{"formula": "Al4CuSc5", "sg": "P4/mmm", "xc": "DFT (r2SCAN)", "density of states at the Fermi energy [per eV per atom]": 0.53}
{"formula": "Cu3Zn", "sg": "Pmmn", "xc": "DFT (r2SCAN)", "density of states at the Fermi energy [per eV per atom]": 0.25}